Computed values

| formula | symmetry | system | method | remark | result | lab value |
|---|---|---|---|---|---|---|
| Ba2FeTaO6 | #123 | - | DFT (PBE) | doubtful: the average over energy may be far from the value at the Fermi level itself, and can even change the other way | density of states within about 0.4 eV of the Fermi level 0.193 states/eV per atom; spin polarisation near the Fermi level -47.46 % | - |
| CuPt-ordered InGaP2 | #160 | - | HSE06@PBE | - | calculated smallest direct gap 1.477 eV | band gap 1.8 eV (CuPt-ordered, 298 K, approximate, spontaneously ordered sample) |
| Co4Pt3Pd | #65 | Ni substituting for Pt (Ni(Pt)) (next to 8 Co, 2 Pd and 2 Pt), Ni doping level: 8.33% | DFT (LDA) | - | density of states within about 0.4 eV of the Fermi level 1.271 states/eV per atom; spin polarisation near the Fermi level -55.95 %; net spin moment of the cell 34.25 μB; largest spin moment on one atom 1.757 μB | - |
| Al2In3GaTe2Se4 | - | sheet | HSE06@PBE | doubtful | ionization potential 5.85 eV | - |
| In2AsSb | #160 | - | DFT (r2SCAN) | - | calculated gap between filled and empty levels 0.000 eV | - |
| L10 NiZn | - | - | DFT (PBE) | - | lattice constant a 2.715 Å; lattice constant c 3.283 Å; density 8.515 g/cm³; mean distance to the nearest neighbour 2.526 Å; shortest distance between two atoms 2.526 Å | a = 3.87 Å (L1_0, face-centred tetragonal cell) |
| NiSi | #59 | (100) surface, t_film = 8.8 Å | DFT (r2SCAN) | - | density of states within about 0.2 eV of the Fermi level 0.363 states/eV per atom | - |
| SnGeSe2 | #36 | (110) surface, t_film = 8.3 Å | DFT (r2SCAN) | - | ionization potential 4.78 eV | - |
| GeTiO3 | R-3 | sheet, 2 layers | rev-vdW-DF2 | - | cleavage energy 0.19 J/m² | - |
| tetragonal Mg2TiO4 | - | - | DFT (LDA) | - | lattice constant a 5.920 Å; lattice constant c 8.303 Å | a = 5.974, c = 8.414 Å (tetragonal qandilite, low-temperature form synthesized at 773 K) |
| chalcopyrite BeSiN2 | - | (110) surface, t_film = 10.1 Å | rSCAN | - | ionization potential 6.44 eV | - |
| TaS2 | #166 | sheet, thickness 1 layer | PBE+D3(BJ) | - | cleavage energy 0.57 J/m² | - |
| Ru2P | Pnma | (010) surface, 3.8 Å film | PET-OMAD-S (machine-learned potential) | - | surface energy 2.37 J/m² | - |
| alpha-cristobalite AlPO4 | - | - | TPSS | doubtful: it includes the strain energy of another functional's geometry | energy of formation -2.69 eV per atom | AlPO4 (phase not stated): formation enthalpy -1733.8 kJ/mol (single crystal, 298 K) |
| ZrO2 | #137 | (100) surface, t_film = 5.4 Å | DFT (PBEsol) | - | surface energy 1.76 J/m² | ZrO2 (tetragonal, P42/nmc): mean surface energy 0.9 J/m² (nanostructure, surface enthalpy, nanocrystalline samples, area from XRD crystallite size, oxide melt solution calorimetry) |
| TaNb2Co3Ge2Si | #38 | - | DFT (PBE) | doubtful: the average over energy may be far from the value at the Fermi level itself, and can even change the other way | density of states within about 0.4 eV of the Fermi level 0.793 states/eV per atom | - |